Calculated properties

## Ca3 O6 Ru1 (R-3)
r²SCAN results
density: 3.86 g/cm3
energy above the lowest-energy combination of other phases: 10 meV atom⁻¹
cohesive energy E<sub>c</sub>: 5.37 eV/atom
N(E<sub>F</sub>): 0.48 per eV per atom

## F1 Li1 Mg1 O1 (P-6m2)
r²SCAN results
bulk modulus B<sub>0</sub>: 101 GPa

## Mn11 Pd21 (P4/mmm)
r²SCAN results
bulk modulus B<sub>0</sub>: 152 GPa

## Ga1 O2 Sn1 (R-3m)
r²SCAN results
volume per atom: 13.3 Å^3/atom